| Formula | Space group | Case | Method | Remark | Result |
|---|---|---|---|---|---|
| tetragonal LiTaN2 | I-42d | in the LiVN2 lattice | PET-MAD-S 1.6 (machine-learned potential) | without LO-TO splitting | highest phonon wavenumber at q = 0 (without LO–TO splitting) 874 cm⁻¹ |
| triclinic Be2Al2Si2P3N3 | P1 | - | PBEsol | - | VRH shear modulus G 77.49 GPa; VRH Young's modulus 196.0 GPa; frequency of the highest optical mode at Γ in the computed cell 748.1 cm⁻¹; ΔH_mix relative to BeAlSiN3 (Cc) and BeAlSiP3 (Cc) 236.3 meV/atom; Voigt-Reuss-Hill Poisson ratio ν_VRH 0.265; longitudinal sound speed in the polycrystalline material 9.144 km s⁻¹ |
| monoclinic KRbSrZn2Se4 | Cm | - | r2SCAN+D4 | - | mh* (harmonic average over directions) 0.816 m₀ |
| In2AlGaB2Sb6 | P1 | - | PBEsol | - | formation energy per atom 0.17 eV/atom |
| Li3YSc2S3Te3 | P31m | +0.8% biaxial strain in the (10-10) plane | HSE06 | - | length of lattice vector c 6.945 angstrom; mass density 3.766 g/cm³; average nearest-neighbor distance 2.543 angstrom; shortest S nearest-neighbour distance 2.399 angstrom; maximum distance from S to its first-shell neighbors 2.735 angstrom; strain perpendicular to the (10-10) plane -0.468 % |
| monoclinic CdMg3S2Te2 | Pm | (001) biaxial strain, ε = +1.5% | PET-MAD-S 1.6 (machine-learned potential) | - | volume 28.9 Å^3/atom |
| InBiTa2O8 | P-1 | - | RS-DDH+SOC | - | calculated smallest direct gap 4.667 eV |
| hexagonal iron diboride | P63/mmc | - | HSEsol | - | lowest ω_opt(Γ) (< 0 if imaginary) 284.5 cm⁻¹ |
| Ba2SrTiSn2O9 | P-3m1 | - | r2SCAN-L | - | volume 13.5 Å^3/atom |
| rhombohedral In3Ga4P6As | R3m | (0001) biaxial strain, ε = -1.5% | HSE06 | - | cell length a 3.956 angstrom; length of lattice vector c 69.66 angstrom; mass density 4.664 g/cm³; average nearest-neighbor distance 2.406 angstrom; shortest As nearest-neighbour distance 2.438 angstrom; maximum distance from As to its first-shell neighbors 2.628 angstrom |
| tetragonal strontium thioaluminate | I422 | in the BaAl2S4 lattice | PBEsol | - | calculated band-gap energy 3.62 eV |
| Ca2MoCuN2 | Pmmm | - | r2SCAN | - | calculated band-gap energy 0.00 eV |